{"compound": "La3Sc", "space_group": "Imm2", "system": "(100) surface, 7.2 Å film", "method": "r2SCAN+D3(BJ)-ATM", "work function [eV]": 2.8}
{"compound": "WC-type MoP", "system": "(112̄0) surface, 6.4 Å thin film", "method": "PBE", "work function [eV]": 4.4}